First-principles data

| formula | space group | experiment | theory | result |
|---|---|---|---|---|
| AgCu5Sb2 | Amm2, #38 | - | SevenNet-l3i5 (machine-learned potential) | G_VRH 16.54 GPa; Young's modulus (Voigt–Reuss–Hill average) 46.66 GPa |
| GeSiO4 | F-43m | - | r²SCAN | G_VRH 42.46 GPa; Young's modulus (Voigt–Reuss–Hill average) 116.0 GPa; elastic stiffness constant C11 173.6 GPa; elastic stiffness constant C12 129.1 GPa; elastic stiffness constant C44 65.33 GPa |
| FeCoPd2 | Cmmm, #65 | - | PET-OMat-S (machine-learned potential) | G_VRH 75.44 GPa; Young's modulus (Voigt–Reuss–Hill average) 189.8 GPa; Hill-averaged Poisson ratio 0.258; longitudinal wave velocity of the polycrystalline aggregate 4.801 km/s; transverse wave speed c_T in a polycrystalline solid 2.742 km/s; Debye temperature from elastic constants 380.5 K |
| 3C-aluminium nitride | - | AlN (P63mc): shear modulus 137 GPa (ceramic, 298 K); AlN (wurtzite, P63mc): Young's modulus 300 GPa (ceramic) | GGA-PBEsol | G_VRH 118.8 GPa; Young's modulus (Voigt–Reuss–Hill average) 297.6 GPa; elastic stiffness constant C11 286.2 GPa; elastic stiffness constant C12 157.5 GPa; elastic stiffness constant C44 178.9 GPa |
| RuCoPtRh | P4mm, #99 | - | SevenNet-0 (machine-learned potential) | G_VRH 35.66 GPa; Young's modulus (Voigt–Reuss–Hill average) 99.10 GPa; elastic stiffness constant C11 290.6 GPa; elastic stiffness constant C12 51.76 GPa; elastic stiffness constant C13 111.6 GPa; elastic stiffness constant C33 214.1 GPa |
| Na2BiAsSnS6 | P3, #143 | - | MACE-MPA-0 (machine-learned potential) | G_VRH 9.78 GPa; Young's modulus (Voigt–Reuss–Hill average) 26.15 GPa; elastic stiffness constant C11 59.80 GPa; elastic stiffness constant C12 26.24 GPa; elastic stiffness constant C13 11.20 GPa; elastic stiffness constant C33 36.40 GPa |
| Ge5Si7 | Cm, #8 | - | MACE-MPA-0 (machine-learned potential) | G_VRH 44.38 GPa; Young's modulus (Voigt–Reuss–Hill average) 112.1 GPa; Hill-averaged Poisson ratio 0.263; Vickers hardness H_V from an empirical formula 6.702 GPa; longitudinal wave velocity of the polycrystalline aggregate 6.191 km/s; transverse wave speed c_T in a polycrystalline solid 3.510 km/s |
| Al4N3P | P-43m, #215 | - | PET-OMAD-S (machine-learned potential) | G_VRH 72.19 GPa; Young's modulus (Voigt–Reuss–Hill average) 187.9 GPa; elastic stiffness constant C11 217.3 GPa; elastic stiffness constant C12 127.7 GPa; elastic stiffness constant C44 99.40 GPa; Hill-averaged Poisson ratio 0.301 |